Calculated properties

Compound; Space group; System; Functional; Remark; Result
transition state of the gas-phase protolysis Pt(MeCp)(CH3)3 + HBr → Pt(CH3)3Br + MeCpH; -; "singlet path; MeCpH: 1-methylcyclopentadiene"; ωB97X-D3(BJ); -; "Pt-C distance (breaking bond) 2.39 Å; Pt-C Mayer bond order (breaking bond) 0.95; H-Br distance (breaking bond) 2.01 Å; H-Br Mayer bond order (breaking bond) 0.38; Pt-Br distance (forming bond) 3.77 Å; Pt-Br Mayer bond order (forming bond) 0.09"
In-Ga-O in the amorphous phase (In:Ga at. ratio 1:1); -; O atom (bonded to 1 In and 2 Ga at 1.81 to 2.14 Å), sample 6, generated by quenching, no defect introduced; DFT-r2SCAN; "such values missed their lab check; a learned potential made the glass; the sign means little, as η is near 1"; "quadrupole coupling C_Q of ¹⁷O 4.59 MHz; field-gradient asymmetry η 0.95"
In-Zn-O in the amorphous phase (In:Zn at. ratio 2:1); -; "In atom (bonded to 5 O; to 6 O without the defect; 2.38 Å from the defect) at an O vacancy (charge +2; the missing O was bonded to 4 In; nearest metals In at 2.4 Å, In at 2.4 Å, In at 2.7 Å, In at 2.9 Å and Zn at 3.6 Å)"; DFT-r2SCAN; "not checked against measurements; a learned potential made the glass; without the cell's charged background, about 0.2 eV higher per unit of positive charge; with the core hole its sign may differ"; "initial-state In 1s binding-energy shift (relative to its element's mean in the defect-free film) 0.48 eV; initial-state In 1s binding-energy shift (relative to the same atom without the defect) 0.36 eV"
α-cristobalite SiO2(101) with 4.9 single silanols per nm²; -; "surface O atom (bonded to Si, and to Sb of the adsorbate; 0.4 Å below the adsorbate-free surface's top heavy atom) beside the adsorbed product of the step O-SbI2* + H2O → O-SbI(OH)* + HI (earlier: SbI3 binds at O-H and loses I as HI), coverage 0.61 per nm²"; PBEsol ΔSCF on r2SCAN+rVV10 geometries; "its lab check passed, but had no case like this; the product may have lower forms; less sure, as electrons probably drifted into a level that the hole pulls down"; "core-level O 1s binding energy (from the vacuum level of the adsorbate-free surface, calibrated to one measured line) 537.39 eV; core-level O 1s binding-energy shift (relative to the substrate's own line) -0.55 eV"
amorphous indium gallium zinc oxide with an atomic ratio of In:Ga:Zn = 3:2:1; -; O atom (neighbours In at 2.13 Å (which has 5 O), In at 2.16 Å (6 O), In at 2.21 Å (6 O), In at 2.35 Å (5 O)), sample 4, generated by quenching, no defect introduced; LAK ΔSCF on r2SCAN geometries; "not checked against measurements; a learned potential made the glass"; core-level O 1s binding-energy shift (relative to its element's mean in the defect-free film) -0.31 eV
aqueous [Au(NO3)2(H2O)2]⁺; -; "square planar, singlet, ligand bound by 2 O; ligand, in any protonation state: nitrate"; ωB97M-V/SMD//B3LYP-D4 with no outer waters; -; "Wiberg bond order from Au to the ligand's O 0.48; Wiberg bond order from Au to water 0.34"
dissociation of adsorbed CH3C(CH3)NCCH3 into adsorbed CH3C(CH3)N and CH3C on the Al-terminated NiAl(100) surface; -; -; r2SCAN+rVV10//rev-vdW-DF2; not checked against measurements; reaction energy (each species adsorbed separately) -1.08 eV
ScBr adsorbed on Sc/Si-terminated ScSi(010) (axes c < a < b); -; -; r2SCAN+rVV10//rev-vdW-DF2; the same calculation in rev-vdW-DF2 missed its lab check; formation energy (against Sc(s), HBr(g) and H2(g)) -2.03 eV
gaseous LaCp2(SH)⁻; -; doublet, anion of: bis(cyclopentadienyl)(sulfanyl)lanthanum; ωB97X-D3(BJ); -; "Hirshfeld charge on the La atom 0.25 e; least positive Hirshfeld charge on one cyclopentadienyl ligand -0.43 e; most positive Hirshfeld charge on one cyclopentadienyl ligand -0.41 e; Hirshfeld charge on the sulfanyl ligand -0.41 e; Hirshfeld spin population on the La atom 0.77; lowest Hirshfeld spin population on one cyclopentadienyl ligand 0.10"
SiH2I2 on the CO-modified Mo3Si(110) slab (silicon termination, initial CO surface density 3.0 per nm²); -; lateral cell area: 1.35 nm²; rev-vdW-DF2; it may split as it lands; "shortest bond from adsorbate Si to surface Mo 2.58 Å; shortest bond from adsorbate Si to surface Si 2.70 Å; shortest bond from adsorbate H to surface Mo 1.83 Å; I-Si bond length within the adsorbate 2.53 Å; Si-H bond length within the adsorbate 1.69 Å"
amorphous Ga2O3; -; "O atom (neighbours Ga at 1.81 Å (which has 4 O), Ga at 1.83 Å (4 O), Ga at 1.90 Å (3 O); 3.01 Å from the defect) at an O vacancy with one H 2.6 Å away (charge -1; as H on metal; the missing O was bonded to 4 Ga; the metals nearest to the vacant site are Ga at 1.5 Å, Ga at 1.8 Å, Ga at 2.3 Å, Ga at 2.3 Å and Ga at 3.3 Å)"; HSE06 ΔSCF on r2SCAN geometries; "not checked against measurements; a learned potential made the glass; metals trap two of the electrons; without the cell's charged background, about 0.2 eV higher per unit of positive charge"; core-level O 1s binding-energy shift (relative to its element's mean in the defect-free film) -0.11 eV
a-Nb2O5; -; reaction Nb-O + NH3 → Nb-NH2 + H-O of one molecule with one Nb-O bond, for one 1.84 Å Nb–O bond chosen for its low-energy transition state, attacked Nb coordinated by 5 O, leaving O by 2 Nb, Nb–O–Nb angle 132°; PBE0-D3(BJ) on r2SCAN+rVV10 geometries; "barely checked against measurements; a learned potential made the glass; other bonds change too; probably about 0.2 eV too low, to judge by coupled cluster on molecules; the search is unsure in glasses with a metal"; "transition-state energy (relative to the free gas and the empty glass) -0.19 eV; activation barrier (from the molecule's lowest state beside the bond) 1.26 eV"
SiO2 on the polar faces of Al0.25Ga0.75N; -; "added Si atom (bonded to 3 N at 1.89 to 1.95 Å; 0.5 Å into the Al0.25Ga0.75N from the interface at the metal face (0001) of Al0.25Ga0.75N) at a Ga dangling bond (backed by three N) with Si in place of the Ga (charge 0; 0.5 Å into the Al0.25Ga0.75N from the interface at the metal face (0001) of Al0.25Ga0.75N) in a stack"; HSE06 ΔSCF; "atoms' shifts narrowly missed their lab check; one small model of the interface; the frozen core made Si's shifts 12% too large in test molecules; includes this model's interface dipole"; core-level Si 2p binding-energy shift (relative to the mean line inside the amorphous SiO2 without the defect) -2.50 eV
aluminium; Fm-3m, #225; I at a vacancy trap site, I neighboring 12 Al, incl. vacancy formation, μ_I from I2(g); DFT-r2SCAN; not checked against measurements; "solution energy (without zero-point energy) 3.28 eV; solution energy (with zero-point energy) 3.29 eV"
a-HfSiO4; -; reaction Si-O + HCl → Si-Cl + H-O of one molecule with one Si-O bond, single typical site, bond length 1.65 Å, target Si coordination: 4 O, leaving O coordination: 1 Si and 2 Hf, angles to the bond at O: 95°, 127°; r2SCAN on r2SCAN+rVV10 geometries; "the same calculation in r2SCAN+rVV10 missed its lab check on reaction energies; a learned potential made the glass; other bonds change too; the search is unsure in glasses with a metal; the molecule splits at another bond first"; reaction energy (from the free gas and the empty glass, negative if favourable) 1.40 eV
Ga-Zn-O in the amorphous phase (Ga:Zn at. ratio 1:2); -; "O atom (bonded to 2 Ga and 1 Zn; 3.73 Å from the defect) at an O vacancy holding one H (charge -1; as H on metal; the missing O was bonded to 1 Ga and 3 Zn; nearest metals Ga at 1.7 Å, Zn at 1.9 Å, Zn at 2.1 Å, Zn at 2.3 Å and Ga at 3.5 Å)"; HSE06 on r2SCAN geometries; "such values missed their lab check; a learned potential made the glass; metals trap two of the electrons, and in HSE06 such forms are almost never as stable as charge +1"; quadrupole coupling C_Q of ¹⁷O 6.15 MHz
entrance-channel complex of the gas-phase RhCl3 + CH3SH → Rh(CH3S)Cl2 + HCl protolysis; -; singlet state; PBE0-D3(BJ)//ωB97X-D3(BJ); "not checked against measurements; a ground state's spin is unsure"; enthalpy at 298 K relative to the separated reactants -153.0 kJ/mol
gas-phase dissociative ionization e⁻ + Mg(tBu)2 → Mg(tBu)⁺ + tBu + 2 e⁻; -; -; ωB97M-V//ωB97X-D3(BJ); not checked against measurements; thermochemical threshold energy at 0 K 8.16 eV
amorphous indium gallium zinc oxide with an atomic ratio of In:Ga:Zn = 2:1:2; -; "O atom (bonded to 2 In and 1 Zn; 2.67 Å from the defect) at an O vacancy holding two H (charge 0; as two H on metals; the missing O was bonded to 3 In and 1 Zn; nearest metals In at 2.0 Å, Zn at 2.1 Å, In at 2.2 Å, In at 2.3 Å and Zn at 3.6 Å)"; DFT-r2SCAN; "not checked against measurements; a learned potential made the glass; with the core hole its sign may differ"; "initial-state O 1s binding-energy shift (relative to its element's mean in the defect-free film) -0.19 eV; initial-state O 1s binding-energy shift (relative to the same atom without the defect) -0.03 eV"
amorphous indium gallium zinc oxide with an atomic ratio of In:Ga:Zn = 4:1:1; -; "O atom (bonded to 3 In and 1 Zn; 3.18 Å from the defect) at an O vacancy holding one H (charge +1; as H on metal; the missing O was bonded to 2 In and 1 Ga; nearest metals Ga at 1.7 Å, In at 2.4 Å, In at 2.6 Å, In at 3.3 Å and In at 3.6 Å)"; LAK on r2SCAN geometries; "such values missed their lab check; a learned potential made the glass; the sign means little, as η is near 1"; quadrupole coupling C_Q of ¹⁷O 2.65 MHz
hexagonal lanthanum(III) oxide; -; point defect Cu_La, charge state 0; DFT-r2SCAN; -; "Bader charge of O (mean over 4 atoms 2.0 Å from the defect's centre) -1.21 e; Bader charge of O (one atom 2.9 Å from the defect's centre) -1.33 e; Bader charge of O (mean over 2 atoms 3.4 Å from the defect's centre) -1.41 e; Bader charge of La (mean over 4 atoms 3.6 Å from the defect's centre) 2.09 e; Bader charge of La (one atom 3.7 Å from the defect's centre) 2.12 e; Bader charge of O (one atom 3.9 Å from the defect's centre) -1.37 e"
zincblende carborundum; -; point defect Au_Si, 3C polytype, charge -2, spin 1/2, about Cs symmetry, nucleus: C with 4 Si at 1.87 to 1.91 Å, 2.92 Å from the atom with the most spin, mean of 2 alike; DD-PBE0 on HSE06 geometries; -; "isotropic ¹³C hyperfine coupling a 15.4 MHz; axial ¹³C hyperfine coupling b (A∥ = a + 2b) 2.95 MHz; net spin on the atom (in its Voronoi cell) 0.028 electrons"
elemental silicon-I; -; substitutional Au next to vanadium at an interstitial site, total magnetization (μB): 2 for q = 0, 3 for q = -1; DFT-r2SCAN; such values missed their lab check; emission width at 0 K (hole capture at charge -1) 0.10 eV
Ti(CH3)Cl2* → Ti(CH3)Cl* + Cl* on Si/Ti-terminated Ti5Si3(0001); -; -; harmonic transition-state theory on rev-vdW-DF2; "this method missed its lab check on barriers; the program warned about an electronic state"; "log10 of the forward rate constant in s⁻¹ (200 °C) 8.5; log10 of the forward rate constant in s⁻¹ (300 °C) 9.2; log10 of the forward rate constant in s⁻¹ (400 °C) 9.7; log10 of the backward rate constant in s⁻¹ (300 °C, per site at unit coverages) 4.7"
amorphous InGaZnO4; -; "O atom (bonded to 2 In and 1 Ga; 2.80 Å from the defect) at interstitial H (charge -1; as H on metal; nearest metals Zn at 1.6 Å, In at 1.9 Å, Zn at 2.5 Å, Ga at 3.5 Å and Ga at 3.5 Å)"; DFT-r2SCAN; "not checked against measurements; a learned potential made the glass; usually not the lowest form at this charge; without the cell's charged background, about 0.2 eV higher per unit of positive charge; with the core hole its sign may differ"; "initial-state O 1s binding-energy shift (relative to its element's mean in the defect-free film) -0.35 eV; initial-state O 1s binding-energy shift (relative to the same atom without the defect) 0.05 eV"
C diffusion along the coincidence interface of Cu(111) with Ru(0001); -; matched at 13:12 surface cells, rotated by 16.1°, Ru strained by -2.7% and -2.7%; RPBE; "the same calculation in r2SCAN missed its lab check; an idealized interface; metastable, as the host can rebuild around the defect"; "activation energy including any defect formation (along [-101]) 1.01 eV; activation energy including any defect formation (along [1-21]) 1.01 eV; activation energy in the easiest direction minus the bulk's -0.05 eV; activation energy in the easiest direction minus the bulk's, plus the segregation energy -2.08 eV"
SiH2Cl2 adsorbed on fluorinated bixbyite In2O3(111), with 10.1 F per nm²; -; coverage 0.56 per nm², reacted: split into SiH2FCl (with F from the surface, unbound) and Cl (on In), 1 Si-Cl bond opened; RPBE-D3//r2SCAN+rVV10; "not checked against measurements; one of several forms of this termination; other products may be lower"; reactive adsorption energy from the gas (negative if exothermic) -1.09 eV
AlN(10-10) passivated with NH2 on Al and H on N, one on each top-layer atom; -; "reaction N-H* + N-Ta(NH2)4* → (N)2Ta(NH2)3* + NH3 (condensation; following N-H* + TaCl5 → N-TaCl4* + HCl and then N-TaCl4* + NH3 → N-TaCl3(NH2)* + HCl and then N-TaCl3(NH2)* + NH3 → N-TaCl2(NH2)2* + HCl and then N-TaCl2(NH2)2* + NH3 → N-TaCl(NH2)3* + HCl and then N-TaCl(NH2)3* + NH3 → N-Ta(NH2)4* + HCl; the grafted Ta is bonded to one N of the surface), lateral cell area of 0.93 nm²"; ωB97M-V//r2SCAN+rVV10; "not checked against measurements; a surface group had already gained or lost an atom, unlike in the equation; the starting fragment isn't quite the equation's"; desorption energy of the gaseous product 1.07 eV
gaseous SiCl(OEt); -; name: chloro(ethoxo)silicon; G0W0@ωB97X-D3(BJ)//ωB97X-D3(BJ); -; "binding energy of occupied level 1 (counted from the highest, with levels of like energy grouped) 9.8 eV; binding energy of occupied level 2 (counted from the highest, with levels of like energy grouped) 11.6 eV; binding energy of occupied level 3 (counted from the highest, with levels of like energy grouped) 12.3 eV; binding energy of occupied level 4 (counted from the highest, with levels of like energy grouped) 14.0 eV; binding energy of occupied level 5 (counted from the highest, with levels of like energy grouped) 14.9 eV; binding energy of occupied level 6 (counted from the highest, with levels of like energy grouped) 15.4 eV"
gas-phase dissociative electron attachment e⁻ + Ru(OMe)3 → Ru(OMe)2 + OCH3⁻; -; -; CCSD(T)//ωB97X-D3(BJ); not checked against measurements; thermochemical threshold energy at 0 K 1.36 eV
InN(10-10) surface without adsorbates; -; "reaction AlCl3(g) → AlCl2* + Cl* (dissociative adsorption; AlCl2 goes to the N atom and Cl to the In atom) at two bonded surface atoms (bare In and bare N), lateral cell area of 1.61 nm²"; HSE06-D3(BJ)//r2SCAN+rVV10; "r2SCAN+rVV10 missed its lab check on barriers; the saddle may be that of another motion"; "activation barrier (from the adsorbed state) 0.61 eV; transition-state energy (relative to the separated reactants) -3.46 eV; reverse barrier 0.89 eV"
β-Si3N4(0001) with 6.0 NH2 and 6.0 NH per nm²; -; "band of the Si-N stretch of NH bonded to Hf and Si (mixed with the twist of NH2 bonded to Hf and Si; one mode per cell) at the reacting site after the step N-H* + N-Hf(NH2)3* → (N)2Hf(NH2)2* + NH3 (earlier: HfCl4 binds at N-H and loses Cl as HCl, then NH3 replaces the grafted group's Cl with NH2, releasing HCl (three times)), 1.5 nm² cell"; rev-vdW-DF2; "not checked against measurements; the product may have lower forms"; infrared intensity (per cell, field normal to the surface) 100 km/mol